First-principles data

* hydroxylated monoclinic HfO2(-111), with 2.3 terminal OH and 2.3 bridging OH per nm², bis(ethylcyclopentadienyl)ruthenium adsorbed on a full inhibitor layer of (dimethylamino)trimethylsilane (bound by SiMe3(NMe2) + H* → SiC3H9* + C2H7N; 3.1 per nm²), 1.31 nm² cell, gas at 10 Pa: transition-state theory on rev-vdW-DF2//r2SCAN+rVV10 (remark: not checked against measurements; crowded by its periodic images; with estimated vibrations) log10 of the fractional coverage of physisorbed or chemisorbed intact molecules in equilibrium with the gas at 250 °C, not counting reactions -9.7
* bare copper(111), H2 adsorbed on a full inhibitor layer of butanoic acid (bound by nPrCOOH → C4H7O2* + ½ H2; 6.1 per nm²), 1.48 nm² supercell, gas pressure 10 Pa: transition-state theory on r2SCAN+rVV10 (remark: this method missed its lab check on layers' densities and losses) log10 of the fractional coverage of physisorbed or chemisorbed intact molecules in equilibrium with the gas at 250 °C, not counting reactions -9.8
* pristine TiN(100), Mo(CO)6 adsorbed on a full inhibitor layer of iodoethane (bound by EtI → C2H5* + I*; 1.7 per nm²), 1.78 nm² supercell, gas pressure 10 Pa: transition-state theory on optB88-vdW//r2SCAN+rVV10 (remark: not checked against measurements; its electronic state is in doubt; with estimated vibrations) log10 of the fractional coverage of physisorbed or chemisorbed intact molecules in equilibrium with the gas at 250 °C, not counting reactions -1.8
* amorphous SiO2 with 4.1 OH/nm², MoCl5 adsorbed on a full inhibitor layer of (dimethylamino)dimethyl(octyl)silane (bound by SiMe2(nOct)(NMe2) + H* → SiC10H23* + C2H7N; 2.8 per nm²), less one molecule per cell,, 1.45 nm² supercell, gas pressure 10 Pa: transition-state theory on rev-vdW-DF2//r2SCAN+rVV10 (remark: not checked against measurements; a better pose may have been missed; one patch of a glass that a learned potential made; the reference layer relaxed to a lower form; the slab has a lower form; with estimated vibrations) log10 of the fractional coverage of physisorbed or chemisorbed intact molecules in equilibrium with the gas at 400 °C, not counting reactions -9.0
* bare W(110), HfCl4 adsorbed on a full inhibitor layer of (dimethylamino)dimethyl(3,3,3-trifluoropropyl)silane (bound by SiMe2(C2H4CF3)(NMe2) → SiC6H13NF3* + CH3*; 1.3 per nm²), less one molecule per cell,, 1.48 nm² cell, gas at 10 Pa: transition-state theory on optB88-vdW//r2SCAN+rVV10 (remark: not checked against measurements; with estimated vibrations) log10 of the fractional coverage of physisorbed or chemisorbed intact molecules in equilibrium with the gas at 250 °C, not counting reactions 0.0